formula	symmetry	functional	result
ScMg₃P₃	R3m	hybrid DFT (HSE06)	computed least direct gap 2.67 eV; density 2.17 g/cm³
GaCrO₃	R3c	hybrid DFT (HSE06)	computed least direct gap 4.43 eV; computed band gap with spin-orbit coupling 4.43 eV